First-principles data

When the (100) surface plane of orthorhombic Ti₃C (Immm) (9.1 Å thin film) is calculated with r2SCAN, the surface energy is 2.7 J/m2.

We ran r2SCAN on the (110) surface of Ca4Mg5Sc (P4/mmm) (8.0 Å film) and found that its surface energy is 0.7 J/m2.

When the (101̄0) surface plane of hexagonal Sc₂SnN (P6₃/mmc) (14.1 Å thin film) is calculated with PET-OMat-S (machine-learned potential) (remark: doubtful: the cell's symmetry or starting geometry may have kept it from a lower structure), the surface energy is 1.3 J/m2.

When the (101) surface plane of tetragonal La₅In₃ (I4/mcm) (13.8 Å thin film) is calculated with r2SCAN, the surface energy is 0.8 J/m2.

We ran r2SCAN on the (100) surface plane of tetragonal LaPt₂B₂C (I4/mmm) (7.7 Å thin film) and found that its surface energy is 1.8 J/m2.

When the (111) surface of L12 ZrPt3 (Pm-3m) (9.2 Å film) is calculated with PET-MAD-S 1.6 (machine-learned potential), the surface energy is 1.9 J/m2.

When the (010) surface plane of orthorhombic La₃Pd₃Ge (Imm2) (10.8 Å thin film) is calculated with HSE06 (remark: doubtful: it includes the strain energy of another functional's geometry), the surface energy is 1.0 J/m2.

When the (110) surface plane of tetragonal Ta₂NbRu₃ (P4/mmm) (4.3 Å thin film) is calculated with r2SCAN, the surface energy is 2.5 J/m2.

When the (100) surface plane of tetragonal BaPd₂InGe (P4/nmm) (4.5 Å thin film) is calculated with PBEsol, the surface energy is 0.8 J/m2.

When the (101̄0) surface plane of hexagonal Sc₃ZnAl₃Si₂ (P6̄2m) (5.8 Å thin film) is calculated with HISS (remark: doubtful: it includes the strain energy of another functional's geometry), the surface energy is 1.3 J/m2.

We ran r2SCAN on the (112̄0) surface plane of trigonal In₂Ga₂N₃As (P3m1) (7.1 Å thin film) and found that its surface energy is 0.8 J/m2.

When the (11-20) surface of Li6AsSb (P-6m2) (6.7 Å film) is calculated with PBEsol, the surface energy is 0.7 J/m2.

When the (100) surface plane of tetragonal Na₂CdTiO₄ (I4̄) (7.6 Å thin film) is calculated with r²SCAN+D3(BJ)-ATM, the surface energy is 1.1 J/m2.

When the (100) surface plane of tetragonal RhAl₈ (I4/mmm) (4.2 Å thin film) is calculated with r2SCAN, the surface energy is 1.2 J/m2.

When the (110) surface plane of tetragonal Ni₄CuAl₃ (P4/mmm) (10.2 Å thin film) is calculated with PBEsol, the surface energy is 1.9 J/m2.

We ran HSE06 on the (001) surface plane of tetragonal ScMnGe (I4/mmm) (6.7 Å thin film) (remark: doubtful: it includes the strain energy of another functional's geometry) and found that its surface energy is 1.2 J/m2.

When the (100) surface plane of tetragonal CaLaZn (I4mm) (7.2 Å thin film) is calculated with PBEsol, the surface energy is 0.9 J/m2.

We ran LDA on the (100) surface plane of tetragonal IrO₂ (P4₂/mnm) (11.2 Å thin film) (remark: doubtful: it includes the strain energy of another functional's geometry) and found that its surface energy is 2.6 J/m2.

When the (100) surface of Ni8SnAs2 (P-1) (8.2 Å film) is calculated with PET-OMat-S (machine-learned potential), the surface energy is 1.3 J/m2.

When the (100) surface plane of tetragonal CaRuAsF (P4/nmm) (6.0 Å thin film) is calculated with r2SCAN, the surface energy is 1.4 J/m2.

When the (110) surface plane of cubic PuRu (Pm3̄m) (9.4 Å thin film) is calculated with r2SCAN (remark: doubtful: it includes the strain energy of another functional's geometry), the surface energy is 1.2 J/m2.

We ran HSE06 on the (100) surface plane of tetragonal SrPdP (I4₁md) (10.5 Å thin film) (remark: doubtful: it includes the strain energy of another functional's geometry) and found that its surface energy is 1.0 J/m2.

We ran PBEsol on the (110) surface of TiW2Mn (F-43m) (6.5 Å film) and found that its surface energy is 3.2 J/m2.

When the (11-20) surface of Ti3CoS6 (R-3) (11.5 Å film) is calculated with PBEsol, the surface energy is 0.8 J/m2.

We ran MACE-MPA-0 (machine-learned potential) on the (110) surface plane of tetragonal Y₃PdZn₂ (P4/mmm) (7.5 Å thin film) and found that its surface energy is 0.9 J/m2.

When the (001) surface plane of orthorhombic MgPd₂As (Cmcm) (3.6 Å thin film) is calculated with CHGNet 0.3.0 (machine-learned potential), the surface energy is 0.8 J/m2.

We ran PET-OMat-S (machine-learned potential) on the (001) surface of Hf2CoNi6 (C2/m) (5.9 Å film) and found that its surface energy is 2.2 J/m2.

When the (100) surface plane of tetragonal LaMnSi (P4/nmm) (10.0 Å thin film) is calculated with rev-vdW-DF2 (remark: doubtful: it includes the strain energy of another functional's geometry), the surface energy is 1.5 J/m2.

We ran r2SCAN on the (100) surface of Sr2Pd2Al (Fdd2) (5.1 Å film) and found that its surface energy is 0.9 J/m2.

When the (100) surface plane of tetragonal YZnRhGe₂ (I4̄m2) (6.0 Å thin film) is calculated with r²SCAN+rVV10, the surface energy is 1.7 J/m2.

When the (100) surface plane of tetragonal Ru₂CoNiAl₄ (I4/mmm) (4.2 Å thin film) is calculated with r2SCAN, the surface energy is 2.4 J/m2.

When the (112̄0) surface plane of rhombohedral La₂CoSi (R3m) (6.1 Å thin film) is calculated with HSE06 (remark: doubtful: it includes the strain energy of another functional's geometry), the surface energy is 1.0 J/m2.